Computed values

According to r2SCAN+D3(BJ), Sn substituting for Ni in O1-NiO2 (space group P-3m1) (1 in 9) has a lattice constant a of 2.823 Å, a mean distance from the doped site to its 6 nearest neighbours of 2.041 Å and a change in volume per atom of 5.159 %. According to hybrid DFT (HSE06), the (100) surface of PdNiP (space group No. 129) (3.6 Å film) has a work function of 4.93 eV. According to DFT (r2SCAN), a neutral Ta vacancy (site 4 of 5) in Ta11Ru (space group C2/m) (24-atom cell, Ta-rich) has a formation energy of 3.85 eV. At the GAM level, a neutral S vacancy (site 2 of 5) in NbW3S5Se3 (space group P3m1) (36-atom cell) shows a density of states within about 0.4 eV of the Fermi level of 0.245 states/eV per atom. According to rVV10, Hf3S3Se2Te (space group No. 146) has a calculated smallest direct gap of 1.247 eV. At the vdW-DF-cx level, the (100) surface of CsRb4Br5 (space group No. 71) (9.8 Å film) (remark: doubtful: it includes the strain energy of another functional's geometry) shows a surface energy of 0.27 J/m2. At the DFT (PBEsol) level, the (110) surface of Sc5RuAl4 (space group No. 123) (4.7 Å film) shows a surface energy of 1.55 J/m2. At the PET-OMAD-S (machine-learned potential) level, the Cd_In defect in AgInSn (space group No. 216) (1 in 8) shows a substitution energy of -0.02 eV. At the DFT (r2SCAN) level, the (110) surface of PbZrF6 (space group No. 67) (15.6 Å film) shows an electron affinity of 2.94 eV. According to DFT (LDA), the (111) surface of L12 Ni3Ge (space group No. 221) (8.1 Å film) has a density of states within about 0.2 eV of the Fermi level of 1.255 states/eV per atom. According to hybrid DFT (HSE06), the (11-20) surface of RbBrF6 (space group R-3m) (11.7 Å film) has a surface energy of 0.06 J/m2. According to rev-vdW-DF2, W3Se5Te (space group No. 8) has a volume of 21.6 Å³/atom. At the r2SCAN0 level, KSeO4F (space group No. 2) shows a calculated band gap of 6.47 eV. According to DFT (PBEsol), TiTaCo2AlNi3 (space group No. 25) (remark: doubtful: the cell and its end members may not have kept one structure) has an energy of mixing from TiTaCo2Al4 and TiTaCo2Ni4 in the Pmm2 structure of -63.27 meV/atom. At the MACE-MPA-0 (machine-learned potential) level, a neutral Tl vacancy in RbTlS5 (space group Cm) (28-atom cell, from the pure elements) shows a formation energy of 0.83 eV. At the DFT (r2SCAN) level, the (11-20) surface of Li2BaCaP2 (space group No. 164) (4.4 Å film) shows an electron affinity of 2.07 eV.